{"formula": "monoclinic BaCuCrS3", "sg": "P21/m", "xc": "SevenNet-0 (machine-learned potential)", "Debye temperature derived from elastic moduli [K]": 267.0}
{"formula": "tetragonal NbMo11Al4", "sg": "I-42m", "case": "neutral point defect Nb_Al, 32 atoms/cell", "xc": "r2SCAN meta-GGA", "average DOS within approximately ±0.4 eV of the Fermi level [states/eV per atom]": 0.448}
{"formula": "(001) perovskite strontium tin oxide surface", "sg": "Pnma", "case": "11.4 Å thick film", "xc": "MACE-MPA-0 (machine-learned potential)", "surface formation energy [J/m²]": 1.11}
{"formula": "monoclinic ZrNi12", "sg": "C2/m", "case": "point defect Cu_Ni (12-fold site), 1-in-24 replacement", "xc": "r2SCAN meta-GGA", "substitution energy E_sub [eV]": 0.14}
{"formula": "(001) orthorhombic Pt2Cu surface", "sg": "Cmcm", "case": "9.7 Å thick film", "xc": "r2SCAN+SOC", "E_vac − EF [eV]": 5.36}
{"formula": "Fe3PtNi2", "sg": "Pmma", "case": "(100) surface, 7.3 Å film", "xc": "DFT (PBEsol)", "surface formation energy [J/m²]": 2.67}
{"formula": "monoclinic KScTeS", "sg": "C2/m", "xc": "DFT (PBEsol)", "Poisson's ratio (Voigt–Reuss–Hill average)": 0.297, "polycrystalline longitudinal sound velocity [km s⁻¹]": 3.897, "polycrystalline transverse sound velocity [km s⁻¹]": 2.096, "Debye temperature derived from elastic moduli [K]": 231.1}
{"formula": "MgLa2Al", "sg": "Fm-3m", "case": "(110) surface, 8.1 Å film", "xc": "r2SCAN+SOC", "remark": "doubtful", "average DOS within approximately ±0.2 eV of the Fermi level [states/eV per atom]": 0.892}
{"formula": "FePt2Ga", "sg": "I4/mmm", "case": "(100) surface, 3.9 Å film", "xc": "DFT (PBEsol)", "net magnetization [μB/atom]": 0.89}
{"formula": "YMnGeO5", "sg": "P-1", "case": "Al substituting for Ge, 1 in 4", "xc": "HSE06 hybrid DFT", "cell length a [angstrom]": 5.430, "b [angstrom]": 5.608, "unit-cell parameter c [angstrom]": 6.869, "average distance from the impurity site to the 4 nearest atoms [angstrom]": 1.761, "per-atom volume change ΔV/V0 [%]": -2.038}
{"formula": "Cu3In7", "sg": "Im-3m", "case": "neutral In-on-Cu antisite, 40-atom cell", "xc": "r2SCAN meta-GGA", "average DOS within approximately ±0.4 eV of the Fermi level [states/eV per atom]": 0.380}
{"formula": "(010) monoclinic Sr3In4Al2 surface", "sg": "C2/m", "case": "9.7 Å thick film", "xc": "BEEF-vdW", "remark": "doubtful: it includes the strain energy of another functional's geometry", "surface formation energy [J/m²]": 0.67}
{"formula": "AlBiS2", "sg": "R-3m", "case": "(11-20) surface, 10.5 Å film", "xc": "mBEEF", "IP [eV]": 5.18}
{"formula": "orthorhombic UNi2Al3", "sg": "Cmmm", "case": "neutral point defect Ni_U, 36 atoms/cell", "xc": "DFT (PBEsol)", "mean radial displacement of the defect's first coordination shell (positive outward) [angstrom]": -0.003, "displacement d_max of the most displaced host atom [angstrom]": 0.088}
{"formula": "CsLi2YBr6", "sg": "P1", "case": "neutral Br vacancy (site 4 of 6), 30-atom cell", "xc": "HSE06 hybrid DFT", "computed largest Eg near the Fermi energy [eV]": 4.231, "computed HOMO-LUMO energy gap ΔEHL [eV]": 1.172, "net spin magnetization integrated over the cell [Bohr magnetons]": 1, "largest on-site spin moment [Bohr magnetons]": 0.296}
{"formula": "(100) tetragonal Ni6SiS2 surface", "sg": "I4mm", "case": "3.5 Å thick film", "xc": "HSE06 hybrid DFT", "average DOS within approximately ±0.2 eV of the Fermi level [states/eV per atom]": 0.406}
{"formula": "monoclinic Rb2CaSn2Se4", "sg": "C2/m", "xc": "DFT (PBEsol)", "enthalpy of formation [eV atom⁻¹]": -1.05}
{"formula": "FePd2Ni6", "sg": "C2/m", "case": "(010) surface, 7.1 Å film", "xc": "r2SCAN meta-GGA", "E_vac − EF [eV]": 4.76}
{"formula": "monoclinic Al5GaSe6", "sg": "Cm", "xc": "r2SCAN+D3(BJ)", "computed electronic band gap [eV]": 1.51}
{"formula": "orthorhombic CaPtNiGe2", "sg": "F222", "xc": "HSE12", "average DOS within approximately ±0.4 eV of the Fermi level [states/eV per atom]": 0.403}
{"formula": "(11-20) rhombohedral RaRhF6 surface", "sg": "R-3m", "case": "7.6 Å thick film", "xc": "DFT (PBEsol)", "net magnetization [μB/atom]": 0.12}
{"formula": "tetragonal Zn4O3S", "sg": "I-42m", "xc": "r2SCAN meta-GGA", "cell length a [angstrom]": 4.792, "unit-cell parameter c [angstrom]": 9.386, "mass density [g/cc]": 5.263, "average nearest-neighbor distance ⟨dNN⟩ [angstrom]": 2.026, "smallest interatomic separation [angstrom]": 1.985}
{"formula": "chalcopyrite-type zinc silicon diphosphide", "case": "point defect Sc_Zn, 1-in-8 replacement", "xc": "r2SCAN meta-GGA", "remark": "doubtful: the moment doesn't fit the electron count, so bands are partly filled on this k-mesh", "net spin magnetization integrated over the cell [Bohr magnetons]": 0.702, "largest on-site spin moment [Bohr magnetons]": 0.231}
{"formula": "rhombohedral GaGeSe", "sg": "R-3m", "case": "neutral point defect Ga_Ge, pure-element reservoirs, 24-atom supercell", "xc": "rVV10", "E_f [eV]": 0.36}
{"formula": "rhombohedral PdNiF6", "sg": "R-3", "measured": "saturation moment per atom 0.177 μB (LiSbF6 type, 4.2 K, magnetization vs 1/H)", "xc": "DFT (PBEsol)", "net magnetization [μB/atom]": 0.25}
{"formula": "(110) tetragonal MoMn2Al surface", "sg": "P4/mmm", "case": "6.2 Å thick film", "xc": "r2SCAN meta-GGA", "remark": "doubtful", "computed electronic band gap [eV]": 0.00}
{"formula": "(100) tetragonal BaPd2InGe surface", "sg": "P4/nmm", "case": "6.7 Å thick film", "xc": "HSEsol", "remark": "doubtful: it includes the strain energy of another functional's geometry", "surface formation energy [J/m²]": 0.82}
{"formula": "orthorhombic LaZn2GaGe", "sg": "Cmme", "case": "point defect Sb_Ge, 1-in-6 replacement", "xc": "HSE06 hybrid DFT", "average DOS within approximately ±0.4 eV of the Fermi level [states/eV per atom]": 0.239}
{"formula": "tetragonal HfRhPtZn", "sg": "I-4m2", "case": "neutral point defect V_Zn, 32 atoms/cell", "xc": "r2SCAN+SOC", "average DOS within approximately ±0.4 eV of the Fermi level [states/eV per atom]": 0.314}
{"formula": "monoclinic SrCaPd6Ga", "sg": "Cm", "xc": "DFT (PBEsol)", "polycrystalline longitudinal sound velocity [km s⁻¹]": 4.316, "polycrystalline transverse sound velocity [km s⁻¹]": 2.081, "Debye temperature derived from elastic moduli [K]": 265.2}
{"formula": "(100) orthorhombic BeCd4Te5 surface", "sg": "Imm2", "case": "8.9 Å thick film", "xc": "r2SCAN meta-GGA", "EA [eV]": 3.52}
{"formula": "triclinic NbWS4", "sg": "P1", "xc": "HSE06+D3(BJ)", "average DOS within approximately ±0.4 eV of the Fermi level [states/eV per atom]": 0.323}